r2SCAN predicts that Hf₂ReB₂ (hafnium rhenium boride) (No. 127) has an E_form of -0.82 eV atom⁻¹. revTPSS gives ZrMnB4 (Pbam) an E_form of -0.80 eV atom⁻¹. PBEsol gives the Ti-Nb-Sn compound Ti₂NbSn (No. 225) an E_form of -0.30 eV atom⁻¹. r2SCAN predicts that La3Cu2 (R-3) has an E_form of -0.08 eV atom⁻¹. r2SCAN gives the Ni-Ag-In compound NiAgIn₄ (No. 123) an E_form of -0.12 eV atom⁻¹. r2SCAN gives the Pd-Au-Hg compound Pd₇Au₄Hg (No. 2) an E_form of -0.13 eV atom⁻¹. r2SCAN gives the Ba-Ga-Bi compound BaGaBi₂ (No. 15) an E_form of -0.58 eV atom⁻¹. r²SCAN+rVV10 gives Y₃GaC₃ (yttrium gallium carbide) (No. 51) an E_form of -0.56 eV atom⁻¹.